Compound, Space group, Case, Method, Remark, Result
Zn₅Te₄S, #44, "S on the Zn site, 2a site at x = 0, y = 0, z = 0, growth conditions giving the lowest defect formation energy", r2SCAN+rVV10 with HSE06 band edges, further charges may be stable, defect formation energy at the valence band maximum (q = 0) 2.36 eV; defect formation energy at the valence band maximum (q = -1) 3.46 eV; defect formation energy at the valence band maximum (q = -2) 4.62 eV
Ti₂FeSi₂, #12, "(0 1 0) slab, outermost layer Ti₂FeSi₂, subsurface Ti₂FeSi₂", r²SCAN, -, local magnetic moment of the topmost Fe atoms 2.48 μB